formula & space group & theory & result & observed \\
\hline
monoclinic RbAgHfSe$_{3}$ & P2$_{1}$/m, #11 & r²SCAN+rVV10 & density 6.36 g/cm³; energy above competing phases -29 meV/atom; cohesive energy 4.38 eV/atom & - \\
NiPd4Al & Cmmm & r2SCAN & density 10.18 g/cm³; energy above competing phases 6 meV/atom; cohesive energy 4.55 eV/atom; states at Fermi level 0.51 per eV per atom & - \\
delafossite CuInO$_{2}$ & R-3m, #166 & r2SCAN & density 6.39 g/cm³; energy above competing phases 21 meV/atom; cohesive energy 4.32 eV/atom & - \\
tetragonal Zn$_{2}$TeSe & I-42d, #122 & r2SCAN & density 5.49 g/cm³; energy above competing phases 15 meV/atom; cohesive energy 2.63 eV/atom & - \\
Li2Ti3O6 & Fddd & PBEsol & density 4.18 g/cm³; energy above competing phases 26 meV/atom; states at Fermi level 0.42 per eV per atom & - \\
AuBr2 & C2/m & r²SCAN+rVV10 & density 6.94 g/cm³; cohesive energy 2.37 eV/atom; states at Fermi level 0.21 per eV per atom & - \\
Nd6NpO12 & R-3 & r2SCAN & density 7.19 g/cm³; energy above competing phases -87 meV/atom & - \\
Cd3O(OH)4 & P-3m1 & r²SCAN+D4 & density 5.55 g/cm³; energy above competing phases 23 meV/atom & - \\
KTlCl4 & I41/a & r²SCAN+rVV10 & density 3.62 g/cm³; energy above competing phases -5 meV/atom; cohesive energy 2.82 eV/atom & - \\
YCuS2 & Pnma & r2SCAN & density 4.34 g/cm³; energy above competing phases -8 meV/atom; cohesive energy 5.08 eV/atom & - \\
hexagonal Hf$_{5}$Sn$_{3}$C & P6$_{3}$/mcm, #193 & r2SCAN & density 11.96 g/cm³; energy above competing phases -2 meV/atom; cohesive energy 6.08 eV/atom; states at Fermi level 0.56 per eV per atom & - \\
tetragonal BiIn$_{3}$Te$_{2}$ & I4/mmm, #139 & r²SCAN+rVV10 & density 7.51 g/cm³; energy above competing phases 30 meV/atom; cohesive energy 2.86 eV/atom; states at Fermi level 0.33 per eV per atom & - \\
K3ThF7 & Cm & r2SCAN & density 3.70 g/cm³; energy above competing phases 31 meV/atom; cohesive energy 5.00 eV/atom & - \\
orthorhombic Hf$_{3}$SiC & Cmcm, #63 & r2SCAN & density 11.65 g/cm³; energy above competing phases 40 meV/atom; cohesive energy 7.14 eV/atom; states at Fermi level 0.47 per eV per atom & - \\
zinc-blende CoO & F-43m, #216 & r2SCAN & density 5.44 g/cm³; energy above competing phases 65 meV/atom; cohesive energy 4.88 eV/atom & CoO (Fm-3m): density 6.5 g/cm³ (298 K), cohesive energy 911.8 kJ/mol (standard enthalpy of atomisation at 298 K) \\
orthorhombic Ba$_{3}$ZnGa & Amm2, #38 & rev-vdW-DF2 & density 4.68 g/cm³; energy above competing phases 47 meV/atom; states at Fermi level 0.87 per eV per atom & - \\
orthorhombic BaAlO(BO$_{3}$) & Cccm, #66 & r2SCAN & density 3.60 g/cm³; energy above competing phases 15 meV/atom; cohesive energy 6.41 eV/atom & - \\
orthorhombic Cd$_{2}$ZnTe$_{2}$S & Cmc2$_{1}$, #36 & r²SCAN+rVV10 & density 5.57 g/cm³; energy above competing phases 56 meV/atom; cohesive energy 2.68 eV/atom & - \\
monoclinic Y$_{4}$Te$_{3}$Se$_{2}$S$_{2}$ & C2/m, #12 & r²SCAN+rVV10 & density 5.08 g/cm³; energy above competing phases 13 meV/atom; cohesive energy 5.22 eV/atom & - \\
orthorhombic Na$_{2}$CuO$_{2}$ & Immm, #71 & r2SCAN & density 3.64 g/cm³; energy above competing phases 25 meV/atom; cohesive energy 3.57 eV/atom & - \\
ilmenite-type ZnSnO3 & R-3 & r2SCAN & density 6.76 g/cm³; energy above competing phases 55 meV/atom; cohesive energy 4.37 eV/atom & - \\
rhombohedral NaBiSe$_{2}$ & R-3m, #166 & r²SCAN+rVV10 & density 6.13 g/cm³; energy above competing phases -77 meV/atom; cohesive energy 3.13 eV/atom & NaBiSe2 (NaCl type, disordered cations, Fm-3m): density 6.4 g/cm³ (powder, pycnometer) \\
Ruddlesden-Popper Sr$_{3}$Cr$_{2}$O$_{7}$ & - & r²SCAN+U & density 5.41 g/cm³; energy above competing phases 14 meV/atom & - \\
La4Bi2Te & I-42d & r²SCAN+rVV10 & density 7.88 g/cm³; energy above competing phases 47 meV/atom; cohesive energy 4.77 eV/atom; states at Fermi level 0.99 per eV per atom & - \\
rhombohedral CdZnTeS & R3m, #160 & r²SCAN+rVV10 & density 5.28 g/cm³; energy above competing phases 73 meV/atom; cohesive energy 2.82 eV/atom & - \\
monoclinic Ba$_{5}$Bi$_{2}$O$_{2}$ & Cc, #9 & r²SCAN+rVV10 & density 5.90 g/cm³; energy above competing phases 39 meV/atom; cohesive energy 4.37 eV/atom & - \\
tetragonal YAgTe$_{2}$ & P-42$_{1}$m, #113 & r²SCAN+rVV10 & density 6.39 g/cm³; energy above competing phases 2 meV/atom; cohesive energy 4.20 eV/atom & density 6.45 g/cm³ (tetragonal, AgGdTe2 type, X-ray) \\
MoSi2-type HfPd$_{2}$ & - & r2SCAN & density 12.87 g/cm³; energy above competing phases 9 meV/atom; cohesive energy 5.67 eV/atom; states at Fermi level 0.58 per eV per atom & - \\
orthorhombic SrCaTl & Pnma, #62 & PBEsol & density 5.31 g/cm³; states at Fermi level 0.84 per eV per atom & - \\
trigonal HfGe$_{2}$O$_{6}$ & P-31m, #162 & r²SCAN+rVV10 & density 7.54 g/cm³; energy above competing phases 33 meV/atom; cohesive energy 6.07 eV/atom & - \\
tetragonal AgCu$_{2}$NbSe$_{4}$ & P-42m, #111 & r2SCAN & density 5.39 g/cm³; energy above competing phases -9 meV/atom; cohesive energy 3.98 eV/atom & - \\
hexagonal Co$_{5}$Ni & P-62m, #189 & r2SCAN & density 9.23 g/cm³; energy above competing phases 23 meV/atom; cohesive energy 4.71 eV/atom; states at Fermi level 0.84 per eV per atom & - \\